Calculated properties

LAK on r2SCAN geometries predicts that an O atom (bonded to 1 In and 2 Ga at 1.83 to 2.25 Å) in amorphous mixed oxide of indium, gallium and zinc in the atomic proportions 1:4:1 (non-defective cell, melt-quench realization 1) (remark: such values missed their lab check; a learned potential made the glass) has an oxygen-17 quadrupolar coupling C_Q of 4.86 MHz.